Crystal  Symmetry  Case  Theory  Remark  Result
(10-10) rhombohedral SrAu₂Cu surface  R-3m, rhombohedral  6.4 Å thin film  r2SCAN  -  work function 3.67 eV
(001) orthorhombic diyttrium triselenide surface  Fddd, orthorhombic  12.1 Å thin film  HISS  doubtful: it includes the strain energy of another functional's geometry  surface energy 0.51 J/m2
orthorhombic ordered AlP₀.₇₅As₀.₂₅  Pmm2, orthorhombic  Ge_Al (next to 4 P), 1 out of 16  MS1  doubtful: the moment doesn't fit the electron count, so bands are partly filled on this k-mesh  net spin moment of the cell 0.851 μB; largest spin moment on one atom 0.119 μB
PtAg₃  -  (11-20) surface slab, thickness ≈ 8 Å, indexed as {110} in the underlying cubic cell, Mg substituted for the outermost Ag  PBEsol  -  mean distance to the nearest neighbour 2.705 Å; height between the outermost atoms 7.220 Å; distance from a replaced site to the nearest atom of the rest of the film 2.592 Å